Simulation summary

Calculations on orthorhombic Ga6NP5 (C222) with PBE yield a formation energy of -0.34 eV per atom.

With GW (G0W0 from PBE), we obtain for rhombohedral CsNbF6 (R-3) (-1.5% strain applied along the [0001] axis) a computed band gap of 9.60 eV.

With PET-OMat-S (machine-learned potential), we obtain for cubic PdSe2 a formation energy of -0.27 eV per atom.

With PET-OMat-S (machine-learned potential), we obtain for rhombohedral HfVCN (R3m) a mean atomic volume of 10.6 Å³/atom.

Calculations on an atomically thin sheet of CaCl2 (uniaxial strain of +3% in the sheet plane, transverse to the shortest primitive vector, no Poisson relaxation) with LDA yield an electron affinity of 2.59 eV.

Calculations on ZnSiN2 (R-3m) with PBEsol (remark: doubtful) yield a formation energy of -0.47 eV per atom.

Calculations on tetragonal Cu2S (P43212) (-1% strain applied along the [110] axis) with PBEsol (remark: without LO-TO splitting) yield a highest-frequency Γ mode without LO–TO splitting of 342 1/cm.

With SevenNet-0+D3(BJ) (machine-learned potential), we obtain for orthorhombic Y2InN3 (Immm) a formation energy of -1.23 eV per atom.